Simulation summary

Q: What does DFT-r2SCAN give for CoIrNi6Ge4Si4 in Pm?
A: The electronic DOS in a window of about ±0.4 eV centered on the Fermi energy is 0.304 states/eV per atom.

Q: What does DFT-PBEsol give for rhombohedral Zn2CuIrSc4 in R-3m, no. 166 (remark: doubtful: the average over energy may be far from the value at the Fermi level itself, and can even change the other way)?
A: The electronic DOS in a window of about ±0.4 eV centered on the Fermi energy is 0.659 states/eV per atom.

Task: estimate the PBE+D3 result for Ge-site Zn in hexagonal Al6SiGe in P-6m2, no. 187 (doped with 25% zinc).
Answer: electronic DOS in a window of about ±0.4 eV centered on the Fermi energy 0.420 states/eV per atom

Q: What does DFT-r2SCAN give for a neutral S-site vacancy (site 3 of 6) in monoclinic MoWTaS6 in Cm, no. 8 (supercell of 27 atoms) (remark: doubtful)?
A: The electronic DOS in a window of about ±0.4 eV centered on the Fermi energy is 0.311 states/eV per atom.

Q: What does revTPSS give for hexagonal Ru3YSi2 in P6/mmm, no. 191?
A: The electronic DOS in a window of about ±0.4 eV centered on the Fermi energy is 0.801 states/eV per atom.

Task: estimate the DFT-r2SCAN result for a neutral Au-site vacancy in hexagonal Sn2CuAu in P-6m2, no. 187 (supercell of 32 atoms) (remark: doubtful).
Answer: electronic DOS in a window of about ±0.4 eV centered on the Fermi energy 0.304 states/eV per atom

Task: estimate the DFT-PBE result for tetragonal Si4C3Ge in P-4m2, no. 115.
Answer: electronic DOS in a window of about ±0.4 eV centered on the Fermi energy 0.166 states/eV per atom

Task: estimate the rev-vdW-DF2 result for monoclinic SnHfSe4 in P2/m, no. 10 (remark: doubtful).
Answer: electronic DOS in a window of about ±0.4 eV centered on the Fermi energy 0.228 states/eV per atom

Task: estimate the DFT (LDA) result for tetragonal IrO2 in P42/mnm, no. 136.
Answer: electronic DOS in a window of about ±0.4 eV centered on the Fermi energy 0.470 states/eV per atom

Q: What does DFT-PBEsol give for Ti substituting for Sc (8-fold site) in Sc5Si3 in P63/mcm (10% Ti) (remark: doubtful: the average over energy may be far from the value at the Fermi level itself, and can even change the other way)?
A: The electronic DOS in a window of about ±0.4 eV centered on the Fermi energy is 0.773 states/eV per atom.

Q: What does DFT-PBE give for B2 CoSi (remark: doubtful: the average over energy may be far from the value at the Fermi level itself, and can even change the other way)?
A: The electronic DOS in a window of about ±0.4 eV centered on the Fermi energy is 0.640 states/eV per atom and the spin polarization P close to the Fermi level is -38.11 %.

Q: What does PBE+D3(BJ) give for SnHfNb2S8 in P3m1?
A: The electronic DOS in a window of about ±0.4 eV centered on the Fermi energy is 0.329 states/eV per atom.